Calculated properties

SevenNet-0 (machine-learned potential) run on TiWAl6 (C2/m), In substituting for Al (next to 8 Al, 2 Ti and 2 W), 1 in 18 finished: substitutional energy = 1.08 eV
MACE-MPA-0 (machine-learned potential) run on InGaNSb (No. 156) finished: K_0 = 55 GPa
DFT (PBE) run on ferroelectric LiNbO3(11-20) slab, film thickness 5.2 Å finished: specific surface energy = 0.75 J/m2
r2SCAN meta-GGA run on WMoSi4 (Cmme), neutral Si vacancy (next to 1 Mo, 5 Si and 4 W), 36-atom cell finished: density of states within about 0.4 eV of the Fermi energy = 0.293 states/eV per atom
r2SCAN meta-GGA run on Cu3SbSe4 (I-42m), (100) surface, 14.3 Å film (remark: doubtful: it includes the strain energy of another functional's geometry) finished: specific surface energy = 0.61 J/m2
DFT (PBE) run on CrF2(001) slab (No. 14), film thickness 7.1 Å finished: specific surface energy = 0.89 J/m2
r2SCAN+rVV10 run on rhombohedral Bi2Te3 (R-3m), sheet, 1 layer finished: E_vac − E_VBM = 5.64 eV [expt.: Bi2Te3 (R-3m): ionisation energy 5.3 eV (photoemission threshold)]
DFT (PBE) run on ZnCdIn4O8 (No. 216) (remark: doubtful) finished: directionally averaged hole effective mass (harmonic mean) = 2.964 m_e
DFT (PBEsol) run on PdNiGe2(100) slab (No. 31), film thickness 3.5 Å finished: density of states within about 0.2 eV of the Fermi energy = 0.607 states/eV per atom
DFT (PBEsol) run on Sc3Ga2N5(001) slab (No. 12), film thickness 19.7 Å finished: specific surface energy = 1.91 J/m2
r2SCAN+D3(BJ) run on SbGaSe2Te (R3m), sheet, 3 layers finished: DOS at the Fermi level = 0.119 states/eV per atom
DFT (PBE) run on CSi3 (No. 166), N_C, on 1 of 8 sublattice sites (remark: doubtful) finished: density of states within about 0.4 eV of the Fermi energy = 0.211 states/eV per atom
AM05 run on SnGe2SeTe2 (No. 156), neutral V_Sn, 24-atom supercell, referenced to the pure elements finished: formation enthalpy = 0.81 eV
PET-OMAD-S (machine-learned potential) run on HgZnSeTe (R3m) finished: elastic stiffness constant C44 = 15.61 GPa
DFT (PBEsol) run on NiFe, (110) surface slab, ca. 10 Å thick finished: workfunction = 4.72 eV
PET-OMat-S (machine-learned potential) run on Ag2CuSn(100) slab (No. 59), film thickness 7.1 Å finished: specific surface energy = 0.66 J/m2